## CaPb2F6 (space group Immm)
PBEsol results
lowest zone-center optical phonon frequency (negative if imaginary): 58.41 cm-1
mean electronic dielectric constant ε∞: 3.078
directionally averaged long-wavelength refractive index: 1.754

## Mg3ZnO4 (space group R-3m), -1% strain applied along the [0001] axis
PET-OMat-S (machine-learned potential) results
E_strained − E_unstrained: 0.910 meV atom⁻¹
σ_uniaxial (tensile > 0): -2.949 GPa